First-principles data

spin-polarized r2SCAN+rVV10 on geometries relaxed without spin run on shorted FeCAP made of (001)-oriented Pca21 HfO₂ and (111)-oriented, titanium-terminated TiN electrodes, 8 cation planes thick, rock-salt TiN strained to fit the film, abrupt single-domain model, polarization counted from cubic fluorite, with 1 O removed for each outermost cation at its top interface, polarized toward the top interface (remark: not checked against measurements; an energy is sensitive to spin; includes any change in the interface's reconstruction) finished: uncorrected oxygen removal energy at the stoichiometric interface with respect to O₂ at 0 K = 5.66 eV per O removed